Calculated properties

adsorbed RuOF4 on Ru(0001) with preadsorbed O at 9.8 atoms/nm², lateral cell area: 1.02 nm² | rev-vdW-DF2 (remark: this method missed its lab check on clean surfaces; the layer rearranges into a higher form than its reference, and a lower one may exist) | adsorption energy (negative values indicate binding) -1.91 eV | weakening of adsorption relative to the clean surface (positive if weaker) 2.70 eV
CO on OH/H-terminated GaN(10-10), one OH per top Ga and one H per top N, intact molecule, surface coverage 1.01 nm^-2 | r2SCAN+rVV10 (remark: not checked against measurements; at best metastable, as a reacted form is lower in r2SCAN+rVV10) | E_ads (negative for stable adsorption) -0.22 eV
W(CO)6 on 4H-polytype SiC(0001) whose top Si atoms each carry one H, intact molecule, surface coverage 1.02 nm^-2 | r2SCAN+rVV10 (remark: not checked against measurements) | E_ads (negative for stable adsorption) -0.30 eV
tmeda adsorbed on Si-terminated NiSi2(111) precovered with 5.2 Cl per nm², 1.15 nm² cell, tmeda: tetramethylethylenediamine | rev-vdW-DF2 (remark: this method missed its lab check on clean surfaces) | adsorption energy (negative values indicate binding) -1.42 eV | weakening of adsorption relative to the clean surface (positive if weaker) 0.10 eV
SiMe3Cl adsorbed on hydroxylated α-Al2O3(1-102), with 4.1 terminal OH and 4.1 bridging OH per nm², intact molecule, surface coverage 0.82 nm^-2 | RPBE-D3//r2SCAN+rVV10 (remark: not checked against measurements; at best metastable, as a reacted form is lower in r2SCAN+rVV10) | E_ads (negative for stable adsorption) -0.44 eV
HCHO adsorbed on Rh(100) | rev-vdW-DF2 (remark: this method missed its lab check) | adsorption energy (negative values indicate binding) -1.52 eV | formation energy w.r.t. CH4(g) + H2O(g) + H2(g) 0.82 eV
CH3CH2I(ad) on a Mo(110) slab preloaded with 2.3 C5H4Et groups per nm², lateral cell area: 1.75 nm² | r2SCAN+rVV10//rev-vdW-DF2 (remark: the same calculation in rev-vdW-DF2 missed its lab check on clean surfaces) | adsorption energy (negative values indicate binding) -0.90 eV
NH3 adsorbed on (110)-oriented, Al/Co-terminated CoAl after prior adsorption of 6.6 Al(CH3) per nm², lateral cell area: 0.91 nm² | rev-vdW-DF2 (remark: this method missed its lab check on clean surfaces) | adsorption energy (negative values indicate binding) -0.36 eV | weakening of adsorption relative to the clean surface (positive if weaker) 0.58 eV
ZnEt2 adsorbed on β-Si3N4(0001) with 6.0 Si-H and 6.0 NH per nm², intact molecule, surface coverage 0.67 nm^-2 | RPBE-D3//r2SCAN+rVV10 (remark: not checked against measurements) | E_ads (negative for stable adsorption) -0.68 eV
aniline adsorbed on AlN(10-10), with one OH on each top Al and one H on each top N, intact molecule, surface coverage 1.08 nm^-2 | ωB97M-V//r2SCAN+rVV10 (remark: not checked against measurements; the surface is metastable, as it has a lower form) | E_ads (negative for stable adsorption) -0.69 eV
Ni(dmap)2 adsorbed on Ni/Si-terminated NiSi(111) precovered with 1.3 dmap per nm², 1.54 nm² cell, dmap: 1-dimethylamino-2-propoxide | rev-vdW-DF2 (remark: this method missed its lab check on clean surfaces) | adsorption energy (negative values indicate binding) -4.28 eV
MoCl5 on pristine cubic (bixbyite) In2O3(111), intact molecule, surface coverage 0.56 nm^-2 | HSE06-D3//r2SCAN+rVV10 (remark: not checked against measurements; partly dissociated, with a bond stretched by over 18%; at best metastable, as a reacted form is lower in r2SCAN+rVV10; a bond of the surface opens) | E_ads (negative for stable adsorption) -3.43 eV
WOF3_ad on the Si termination of tetragonal WSi2(112) already bearing O adatoms at an areal density of 12.1 nm⁻², lateral cell area: 1.24 nm² | optB88-vdW//rev-vdW-DF2 (remark: the same calculation in rev-vdW-DF2 missed its lab check on clean surfaces; the surface itself rearranges; the layer rearranges into a higher form than its reference, and a lower one may exist; may include a further rebuilding of the surface) | adsorption energy (negative values indicate binding) -1.85 eV
SiH4 adsorbate on Si-terminated Mo3Si(110) bearing 5.9 I atoms nm⁻², lateral cell area: 1.35 nm² | RPBE//rev-vdW-DF2 (remark: the same calculation in rev-vdW-DF2 missed its lab check on clean surfaces) | adsorption energy (negative values indicate binding) 0.08 eV
Ir(hfac)(CO)2 adsorbed on Ir(111) precovered with 6.2 CH3 per nm², 1.61 nm² cell, hfac: hexafluoroacetylacetonate | rev-vdW-DF2 (remark: this method missed its lab check on clean surfaces) | adsorption energy (negative values indicate binding) -1.78 eV | weakening of adsorption relative to the clean surface (positive if weaker) 1.07 eV
CoCp(CO)2 adsorbed on Si-terminated CoSi2(111) precovered with 2.0 (Cp) per nm², lateral cell area: 1.49 nm² | rev-vdW-DF2 (remark: this method missed its lab check on clean surfaces; the search may have missed a lower arrangement of the layer) | adsorption energy (negative values indicate binding) -1.21 eV | weakening of adsorption relative to the clean surface (positive if weaker) 0.11 eV
BF3 adsorbed on aminated monoclinic HfO2(001), with 3.8 bridging NH2 and 3.8 bridging OH per nm², coverage 0.95 per nm², intact | r2SCAN+rVV10 (remark: not checked against measurements; the surface is metastable, as it has a lower form) | E_ads (negative for stable adsorption) -1.71 eV
Al(CH3)3 adsorbed on Al-terminated D023-ZrAl3(110) | RPBE//rev-vdW-DF2 (remark: the same calculation in rev-vdW-DF2 missed its lab check; some starts fell apart, so it may be short-lived) | adsorption energy (negative values indicate binding) -0.35 eV | E_f [reference phases: Al(s), CH4(g), H2(g)] 1.75 eV
MoH2Cp2 adsorbed on Si-terminated tetragonal MoSi2(112) precovered with 3.0 (Cp) per nm², lateral cell area: 1.65 nm² | rev-vdW-DF2 (remark: this method missed its lab check on clean surfaces; the search may have missed a lower arrangement of the layer) | adsorption energy (negative values indicate binding) -0.90 eV
Si2Cl6 on the (101) face of fluorinated anatase TiO2 with 5.2 terminal F and 5.2 bridging F per nm², intact molecule, surface coverage 0.86 nm^-2 | RPBE-D3//r2SCAN+rVV10 (remark: not checked against measurements) | E_ads (negative for stable adsorption) -0.45 eV
ZrCp(NMe2)3 adsorbed on fluorinated rutile SnO2(110), with 4.7 terminal F and 4.7 bridging F per nm², intact molecule, surface coverage 0.78 nm^-2 | RPBE-D3//r2SCAN+rVV10 (remark: not checked against measurements; the gap nearly closes, so it's sensitive to the cell and method; a lower structure may have been missed; depends on the slab's thickness; at best metastable, as a reacted form is lower in r2SCAN+rVV10) | E_ads (negative for stable adsorption) -2.10 eV
Ni(EtCp)2 adsorbed on Al/Ni-terminated NiAl(110) precovered with 7.3 CH3 per nm², lateral cell area: 1.64 nm² | r2SCAN+rVV10//rev-vdW-DF2 (remark: the same calculation in rev-vdW-DF2 missed its lab check on clean surfaces) | adsorption energy (negative values indicate binding) -0.85 eV | weakening of adsorption relative to the clean surface (positive if weaker) 0.18 eV
Al(N(CH3)2)3 adsorbed on Al/Sc-terminated Al3Sc(111) precovered with 7.9 Br per nm², lateral cell area: 2.03 nm² | rev-vdW-DF2 (remark: this method missed its lab check on clean surfaces) | adsorption energy (negative values indicate binding) -0.72 eV
GeH4 on Si(111) whose top Si atoms each carry one Cl, intact molecule, surface coverage 0.87 nm^-2 | RPBE-D3//r2SCAN+rVV10 (remark: not checked against measurements) | E_ads (negative for stable adsorption) -0.15 eV
hexafluorobutadiene adsorbed on bare bixbyite Y2O3(111), intact molecule, surface coverage 0.52 nm^-2 | RPBE-D3//r2SCAN+rVV10 (remark: not checked against measurements; at best metastable, as a reacted form is lower in r2SCAN+rVV10) | E_ads (negative for stable adsorption) -2.05 eV
adsorbed O2 on clean TiC(100), intact molecule, surface coverage 0.82 nm^-2 | r2SCAN+rVV10 (remark: this method missed its lab check; at best metastable, as a reacted form is lower in r2SCAN+rVV10) | E_ads (negative for stable adsorption) -0.70 eV
GeH4 on the unhydroxylated clean wz-ZnO(10-10) surface, intact molecule, surface coverage 0.75 nm^-2 | RPBE-D3//r2SCAN+rVV10 (remark: not checked against measurements; at best metastable, as a reacted form is lower in r2SCAN+rVV10) | E_ads (negative for stable adsorption) -0.53 eV
CH2CHCHCH2 adsorbed on the Al-terminated Ni2Al3(10-11) surface | optB88-vdW//rev-vdW-DF2 (remark: the same calculation in rev-vdW-DF2 missed its lab check) | adsorption energy (negative values indicate binding) -2.60 eV | ΔE_form (ref. CH4(g) and H2(g)) 2.10 eV
BCl3 adsorbate on the (110) face of fluorinated rutile GeO2, 5.6 terminal F/nm² and 5.6 bridging F/nm², intact molecule, surface coverage 0.93 nm^-2 | HSE06-D3//r2SCAN+rVV10 (remark: not checked against measurements; depends on the slab's thickness; at best metastable, as a reacted form is lower in r2SCAN+rVV10) | E_ads (negative for stable adsorption) -0.39 eV
CH3/PtSi(011) (b < a < c setting, Si-terminated) with 17.7 Pt/nm² preadsorbed, lateral cell area: 1.58 nm² | RPBE//rev-vdW-DF2 (remark: the same calculation in rev-vdW-DF2 missed its lab check on clean surfaces) | adsorption energy (negative values indicate binding) -1.72 eV | weakening of adsorption relative to the clean surface (positive if weaker) 0.93 eV
AlI on Al/Rh-terminated RhAl(110) with 7.9 preadsorbed P atoms/nm², lateral cell area: 1.01 nm² | r2SCAN+rVV10//rev-vdW-DF2 (remark: the same calculation in rev-vdW-DF2 missed its lab check on clean surfaces; the surface itself rearranges; the layer rearranges into a lower form than its reference; the search may have missed a lower arrangement of the layer) | adsorption energy (negative values indicate binding) -2.77 eV | weakening of adsorption relative to the clean surface (positive if weaker) 0.86 eV
Si2Cl6 adsorbed on the Si-terminated NbSi2(10-12) surface precovered with 13.7 Si atoms/nm², lateral cell area: 1.53 nm² | rev-vdW-DF2 (remark: this method missed its lab check on clean surfaces; the layer has a lower arrangement that the search missed) | adsorption energy (negative values indicate binding) -0.61 eV | weakening of adsorption relative to the clean surface (positive if weaker) -0.09 eV